First-principles data

## wurtzite GaN (space group P63mc), Sn on Ga's site next to a vacancy of Ga, charge +1, spin 3/2, about Cs symmetry
PBEsol on HSE06 geometries results
remark: the ground state is unsure
total net spin on gallium atoms: 0.02 electrons
total net spin on nitrogen atoms: 2.98 electrons
total net spin on tin atoms: 0.00 electrons